{"formula": "reaction Ni(Cp)* + H* → Ni* + CpH* on Si-terminated NiSi2(111)", "xc": "rev-vdW-DF2", "remark": "this method puts whole depositions too far uphill", "ΔrE for separately adsorbed species [eV]": -0.08}
{"formula": "HCOO adsorbed on Rh(111) precovered with 3.0 CH2CHCH2 per nm²", "case": "1.01 nm² cell", "xc": "r2SCAN+rVV10//rev-vdW-DF2", "remark": "the same calculation in rev-vdW-DF2 missed its lab check on clean surfaces; the slab's lower magnetic state isn't used", "reaction energy to form it from the gases H2O, CH4 and H2 [eV]": 1.08, "adsorption energy difference from the bare surface (positive if weaker) [eV]": -0.09}
{"formula": "polar orthorhombic (Pca21) ZrO2 with Al on 6.25% of the cation sites and compensating vacancies on 1.56% of the O sites", "case": "(001) film at -1% biaxial strain, one quasi-random Zr30Al2O63 cell, single domain, axis 1 the long one and 3 along the polarization as counted from fluorite", "xc": "PBEsol", "remark": "not checked against measurements", "piezoelectric charge constant d33,f of a clamped film, perpendicular to the film plane [pm/V]": -2.96}
{"formula": "InGaZnO4 (amorphous, quench rate = 270 K/ps)", "case": "Zn atom (bonded to 4 O at 1.87 to 2.12 Å), defect-free, quenched sample 6", "xc": "HSE06 on r2SCAN geometries", "remark": "such values missed their lab check; a learned potential made the glass; the sign means little, as η is near 1", "⁶⁷Zn C_Q [MHz]": -33.4}
{"formula": "gaseous ZnEtI", "case": "name: ethyliodozinc", "xc": "CCSD(T)//ωB97X-D3(BJ)", "remark": "not checked against measurements", "ionization energy (adiabatic) [eV]": 9.17, "adiabatic electron affinity EA_ad [eV]": 0.40}
{"formula": "gas-phase reaction InMe2(NH2) → InMe(NH2) + Me", "xc": "ωB97M(2)//PBE0-D3(BJ)", "remark": "not checked against measurements", "bond dissociation enthalpy at 298 K [kJ/mol]": 272.6}
{"formula": "gas-phase protolysis IrCp(CO)2 + HCl → IrCl(CO)2 + CpH", "xc": "ωB97M-V//ωB97X-D3(BJ)", "remark": "this method missed its lab check on transition metals' reaction enthalpies", "enthalpy change of the reaction at 298 K [kJ/mol]": 104.6, "ΔrG(100 °C, 1 bar) [kJ/mol]": 87.7, "ΔrG(200 °C, 1 bar) [kJ/mol]": 83.3, "ΔrG(300 °C, 1 bar) [kJ/mol]": 79.0, "ΔrG(400 °C, 1 bar) [kJ/mol]": 75.0}
{"formula": "H-capped InP(001)-2×2", "case": "reaction In(CH3)3(g) + H* → In(CH3)2* + CH4(g) (exchange with a surface group; the molecule's C atom bonds to the surface group's H atom, and the rest of the molecule stays on the surface) at a surface P atom, one H on each dimer, 1.39 nm² cell", "xc": "r2SCAN+rVV10", "ZPE shift of the forward reaction barrier, from the adsorbed state [eV]": -0.05, "zero-point energy correction to the transition-state energy relative to the separated reactants [eV]": -0.03, "zero-point vibrational energy (ZPVE) correction to the adsorption energy of the reactant before it reacts [eV]": 0.02, "difference in zero-point energy between the separated products and the separated reactants (products minus reactants) [eV]": 0.08}
{"formula": "NH3* on Al-terminated θ-CuAl2(001)", "case": "1.46 nm² cell", "xc": "rev-vdW-DF2", "remark": "not checked against measurements; at best metastable in rev-vdW-DF2; the program warned about an electronic state", "coverage-averaged adsorption energy at 6.8/nm², per adsorbate, negative when stable [eV]": -0.54}
{"formula": "a-InGaZnO (In:Ga:Zn = 1:3:6)", "case": "Zn atom (bonded to 4 O; 3.62 Å from the defect) (the higher in coupling of 2 such) at interstitial H (charge +1; as a hydroxyl; nearest metals Zn at 2.2 Å, Zn at 2.4 Å, Zn at 2.4 Å, Ga at 2.6 Å and Zn at 2.8 Å)", "xc": "HSE06 on r2SCAN geometries", "remark": "such values missed their lab check; a learned potential made the glass; includes a lasting rearrangement of the glass", "⁶⁷Zn C_Q [MHz]": 31.8}
{"formula": "TiBr2 + O channel of gas-phase TiOBr2 dissociation", "xc": "CCSD(T)//ωB97X-D3(BJ)", "remark": "not checked against measurements; some of this molecule's thresholds have a large triples correction", "BDE at 0 K [eV]": 6.82}
{"formula": "V_N near the interfaces of Si3N4 on polar-terminated Al0.25Ga0.75N", "case": "1.8 Å into the amorphous Si3N4 from interface 2, the N face, (000-1), of Al0.25Ga0.75N against Si3N4, at a site bonded to 3 Si", "xc": "TASK", "remark": "one site in one model; the same calculation in HSE06 missed its lab check", "effective correlation energy U_eff at charge state +2 [eV]": 0.89}
{"formula": "otherwise H-passivated 4H-SiC(000-1) surface with bilayer-high steps", "case": "reaction Si2H6(g) → SiH3* + SiH3* (dissociative adsorption; SiH3 goes to the C atom and SiH3 to the Si atom) at an atom of a step's edge and a top atom bonded to it (bare Si and bare C), 2.62 nm² cell", "xc": "r2SCAN+rVV10", "remark": "this method missed its lab check on barriers; other bonds change too; the product isn't quite the equation's", "Ea,rev [eV]": 0.94}
{"formula": "gas-phase ion-pair formation e⁻ + SiF2(NEt2) → SiF2⁻ + NEt2⁺ (rearranged) + e⁻", "xc": "B2GP-PLYP-D3(BJ)//ωB97X-D3(BJ)", "remark": "not checked against measurements", "0 K thermochemical limit for the reaction [eV]": 6.87}
{"formula": "a-InGaZnO (In:Ga:Zn = 2:1:2)", "case": "In atom (bonded to 4 O; to 5 O without the defect; 3.72 Å from the defect) at interstitial H (charge -1; as H on metal; nearest metals Ga at 1.7 Å, Ga at 1.8 Å, In at 2.7 Å, Zn at 3.0 Å and Ga at 3.3 Å)", "xc": "r2SCAN", "remark": "not checked against measurements; a learned potential made the glass; usually not the lowest form at this charge; without the cell's charged background, about 0.2 eV higher per unit of positive charge; with the core hole its sign may differ", "initial-state In 1s core-level binding energy shift relative to the In average in the defect-free film [eV]": 0.04, "initial-state indium 1s core-electron binding energy minus that of the same atom without the defect [eV]": -0.23}
{"formula": "gaseous CoCl2", "case": "name: cobalt dichloride", "xc": "CCSD(T)//ωB97X-D3(BJ)", "remark": "not checked against measurements", "ionization energy without geometry relaxation [eV]": 10.70, "ionization energy (adiabatic) [eV]": 10.61, "vertical electron affinity [eV]": 2.46, "adiabatic electron affinity EA_ad [eV]": 2.48, "anion vertical electron detachment energy (VEDE) [eV]": 2.73}